Simulation summary

When ZnInPO4 in Pna21 is calculated with r2SCAN+rVV10, the formation enthalpy is -2.0 eV atom⁻¹. We ran r²SCAN on Ca2B6O11 in P21/c and found that its average volume per atom is 10 Å³ per atom. We ran AMSET in r2SCAN with spin-orbit coupling on Ba2ZnMoO6 in Fm-3m (temperature: 300, carriers: holes, doping: 19) and found that its AMSET-predicted Seebeck coefficient α at nh = 10¹⁹ cm⁻³ and T = 300 K is 503 μV/K. We ran r2SCAN+rVV10 on CaMnCdP2 in P21/m and found that its electron band mass is 0.76 m₀.